Calculated properties

## aqueous Si–N bond cleavage in Si(NH₂)₂(OH)-NH₂ (Si3N4 cluster model) by H2O with the assistance of H₃PO₄, 3 further explicit waters, etchant at 1 mol/L, associative path
r2SCAN-D4/SMD//B3LYP-D4 results
remark: this method missed its lab check; ωB97M-V's Si-N barriers are far below those from measured etch rates
overall free-energy barrier ΔG‡ (25 °C, largest climb from the reactants or any earlier minimum): 35.0 kJ/mol
log10(k_Eyring/s⁻¹) per bond at 25 °C with 1 mol/L etchant: 6.7

## aqueous cleavage of the Si-N bond of Si(NH2)2(OH)-NHSiH3 (a cluster model of silicon nitride) by H2O2 (keeping its O-O bond), 3 further explicit waters, etchant at 1 mol/L, associative path
ωB97M-V/SMD//B3LYP-D4 results
remark: this method missed its lab check; ωB97M-V's Si-N barriers are far below those from measured etch rates
overall free-energy barrier ΔG‡ (25 °C, largest climb from the reactants or any earlier minimum): 63.5 kJ/mol
log10(k_Eyring/s⁻¹) per bond at 25 °C with 1 mol/L etchant: 1.7
decimal logarithm of the second-order Eyring rate coefficient per bond in dm³ mol⁻¹ s⁻¹ at 25 °C and infinite dilution: 1.7

## breaking of the Sc-O bond in a cluster model of Sc₂O₃, Sc(OH)F(H₂O)-OSc(OH)₂(H₂O), on reaction with OH⁻ in the aqueous phase, 3 further explicit waters, etchant at 1 mol/L, hydrolysis
r2SCAN-D4/SMD//B3LYP-D4 results
remark: this method missed its lab check; the metal has fewer neighbors than in many solids, so may react far more easily than its film; the metal may hold too few waters; ωB97M-V's barriers on metals are below measured ones; forms with a further bridge, which can be much lower, were left out
overall free-energy barrier ΔG‡ (25 °C, largest climb from the reactants or any earlier minimum): 38.1 kJ/mol
log10(k_Eyring/s⁻¹) per bond at 25 °C with 1 mol/L etchant: 6.1

## breaking of a residual Si–Cl bond in SiO₂ (modeled as a Si(OSiH₃)₂(OH)-Cl cluster) by HF₂⁻ in water, 3 further explicit waters, etchant at 1 mol/L, an alternative to the lowest path found, associative path
LC-ωPBE-D3(BJ)/SMD//B3LYP-D4 results
remark: this method missed its lab check
overall free-energy barrier ΔG‡ (25 °C, largest climb from the reactants or any earlier minimum): 46.1 kJ/mol